{"formula": "InGaZnO4 (amorphous, bare surface)", "case": "surface In atom (bonded to 4 O, and to O of the adsorbate; 1.1 Å below the adsorbate-free surface's top heavy atom) beside reacted HCOOH (split into CHO2 (on In and Zn) and H (on O)), adsorbate coverage of 0.86 per nm²", "xc": "PBEsol ΔSCF on r²SCAN+rVV10 geometries", "remark": "its lab check passed, but had no case like this; one small patch, and a learned potential made the glass; its calibration, in a metal, may not carry over; other products may be lower", "core-level In 3d5/2 binding energy (from the vacuum level of the adsorbate-free surface, calibrated to one measured line) [eV]": 450.67}
{"formula": "(111) surface of cubic bixbyite In2O3, initially clean, after substitution of 2 F for each of 6.8 O atoms per nm²", "case": "reaction O(surface) + 2 HF(g) → 2 F(surface) + H2O(g), simulation cell with a 1.78 nm² cross-section parallel to the surface", "xc": "r²SCAN+rVV10", "remark": "not checked against measurements; a rebuilt layer, which a real surface needn't reach", "mean reaction energy (from zero up to this coverage) [eV]": -1.71, "mean reaction energy (from 5.1 per nm² up to this coverage) [eV]": -1.56}